First-principles data

rutile stannic oxide, tin-site palladium, charge +1, spin 1/2, about C2v symmetry, nucleus: Sn with 6 O at 2.06 to 2.07 Å, 3.71 Å from the atom with the most spin, mean of 2 alike by r2SCAN on HSE06 geometries (remark: the isotropic part lacks core polarization) -> isotropic ¹¹⁹Sn hyperfine coupling a 12.0 MHz, axial ¹¹⁹Sn hyperfine coupling b (A∥ = a + 2b) -0.37 MHz